DFT results

initially bare NiSi(010), in the setting Pnma, whose b is the shortest axis, after adsorbing 7.1 Br per nm², 1.13 nm² cell
functional: r2SCAN+rVV10
remark: a rebuilt layer, which a real surface needn't reach; the starting surface has a lower form
pre-modification mean Bader charge of surface Ni that becomes bonded to 1 added Br: -0.41 e
average Bader charge on surface Ni atoms with 1 added Br, after surface modification: -0.27 e
mean Ni–Si back-bond length before modification, for back bonds that stay intact, surface Ni bonded to 1 of the added Br: 2.285 Å
mean bond distance from surface Ni carrying 1 added Br to its back-bonded Si neighbors, intact bonds, after modification: 2.272 Å

bare RuAl(110), reacted HfCl4 (split into Cl3Hf (on Al and Ru) and Cl (on Al and Ru)), coverage 1.00 per nm²
functional: r2SCAN on r2SCAN+rVV10 geometries
remark: other products may be lower
work function with the adsorbate present: 5.23 eV

threefold-coordinated N with a dangling bond (bonded to three Ga) near the SiO2/GaN(1-100) interface, 0.7 Å into the GaN from interface 2, total charge 0, reaction: N• + H2 → N-H + H
functional: LC-ωPBE
remark: one path at one site in one model; not checked against measurements
initial-state energy on the reaction path, measured from the bare neutral dangling bond and isolated H2: 0.02 eV
ETS relative to neutral DB + H2(g): 0.31 eV
final-state energy relative to the isolated neutral dangling bond and gas-phase H2: -0.51 eV
ΔE(∞), reactants and products each at infinite separation: -0.53 eV

rhombohedral GeTe, C replacing Ge (C_{Ge})
functional: r2SCAN+rVV10
remark: this charge state isn't settled
d_min(C–Ge), q = 0: 2.02 Å
displacement of C from the lattice site in charge state 0: 2.72 Å
d_min(C–Ge), q = -2: 2.04 Å
displacement of C from the lattice site in charge state -2: 2.52 Å

Si(100)-(2×1), with one Cl on each dimer atom, one impact of a neutral 25 eV Ar atom, incident along the normal, on a line that passes 0.51 Å from Cl 1.9 Å above the top and 0.27 Å from Si at the top, slab at 0 K, at the moment of the greatest force on the projectile
functional: RPBE on r2SCAN geometries
remark: not checked against measurements; one trajectory, not a mean
potential energy change ΔE_pot from the resting slab and far-off projectile: 12.30 eV

gas-phase dissociative electron attachment e⁻ + TeCl(SMe) → Te(SMe) + Cl⁻
functional: r2SCAN-D4//ωB97X-D3(BJ)
remark: not checked against measurements
thermodynamic threshold energy at 0 K: -0.97 eV

amorphous Si4O5N2, reaction Si-N + H2O → Si-OH + H-N of one molecule with one Si-N bond, at one 1.76 Å bond picked as typical, with the attacked Si bonded to 3 O and 1 N, and the leaving N to 3 Si at angles of 111° and 119° to the bond, at the transition state
functional: r2SCAN+rVV10
remark: a learned potential made the glass; the highest of 2 saddles
partial-Hessian imaginary frequency (remaining host atoms fixed): 245 1/cm
Si–N distance (attacked atom to leaving atom): 1.96 Å
distance from the molecule-derived O to the attacked Si site: 2.00 Å
distance between the attacking molecule's oxygen and the transferring hydrogen: 1.38 Å
distance d(N–H) between the leaving and transferred atoms: 1.14 Å

reaction SiCl2BrI(g) + e⁻ → SiCl2I(g) + Br⁻(g)
functional: PBE0-D3(BJ)//ωB97X-D3(BJ)
remark: not checked against measurements
thermodynamic threshold energy at 0 K: 0.45 eV

clean Mo(110) vs. amorphous SiO2 with 4.1 OH/nm², initial uptake of MoO2Br2 after the inhibitor bis(dimethylamino)dimethylsilane (100 Pa; a layer with a one-molecule gap in each cell wherever it stays), precursor at 10 Pa
functional: transition-state theory on optB88-vdW//r2SCAN+rVV10 (no better than guessing on published processes)
remark: r2SCAN+rVV10 missed its lab check on sticking probabilities; first steps on ideal surfaces, not a film's selectivity; one patch of a glass that a learned potential made; the slab has a lower form; this approach missed its lab check on selectivity; uptake on Mo(110) is rough
log10 of the ratio of the uptake rate on Mo(110) to that on SiO2 at 250 °C: 4.3

TiN(111), with a full layer of O in the places of the next N, and H on one O in three, surface Ti atom (bonded to 3 O, and to O of the adsorbate; 0.6 Å above the adsorbate-free surface's top heavy atom) beside intact adsorbed OH, coverage 1.08 per nm²
functional: PBEsol ΔSCF on r2SCAN+rVV10 geometries
remark: its lab check passed, but had no case like this; an idealized termination; its calibration, in a metal, may not carry over; at best metastable, as a reacted form is lower; a bond of the surface opens
binding energy of the Ti 2p3/2 photoemission line (zero at the Fermi level, calibrated using one measured line): 455.89 eV

La2C2Cl (space group C2/c, #15), r2SCAN structure, axes b < c < a
functional: r2SCAN + spin-orbit coupling
average Fermi velocity: 6.34 ×10⁵ m/s

splitting of surface-bound HCl into chlorine and hydrogen adatoms on the (111) face of iridium precovered with 5.8 oxygen atoms per square nanometer, 1.03 nm² cell
functional: harmonic transition-state theory on rev-vdW-DF2
remark: this method missed its lab check on clean surfaces' barriers
log10 of the reverse rate constant in s⁻¹ at 300 °C, per site at unit coverages: 6.2

gaseous FCN, name: cyanogen fluoride
functional: PBE0-D3(BJ)//ωB97X-D3(BJ)
remark: not checked against measurements
vertical electron detachment energy of the anion: 2.59 eV

gas-phase reaction Mo2Br8 → 2 MoBr4
functional: rev-vdW-DF2//PBE0-D3(BJ)
remark: not checked against measurements; a ground state's spin is unsure
ΔH_diss at 298 K: 32.7 kJ mol⁻¹

fcc Au/fcc Rh (111) interface, listed from the bottom up, matched at 13:16 surface cells, strained by up to 1.1%, each crystal's close-packed rows turned from the last one's by 14°
functional: r²SCAN
remark: an idealized interface
Q_Bader/A of the lower Au: -0.8 e/nm²
top Rh net Bader charge per unit interface area: 0.8 e/nm²

α-cristobalite SiO2(101) surface with 4.9 single silanol groups per nm², surface O atom (bonded to Si, and to Hf of the adsorbate; 0.3 Å below the adsorbate-free surface's top heavy atom) beside the adsorbed product of the step O-Hf(NEt2)3* + H2O → O-Hf(NEt2)2(OH)* + HNEt2 (earlier: Hf(NEt2)4 binds at O-H and loses NEt2 as HNEt2), coverage 0.61 per nm²
functional: PBEsol ΔSCF on r2SCAN+rVV10 geometries
remark: its lab check passed, but had no case like this; the product may have lower forms
O 1s BE (vs. E_vac of the adsorbate-free surface, one-point calibration to experiment): 536.42 eV
ΔEB(O 1s) relative to the substrate line: -1.53 eV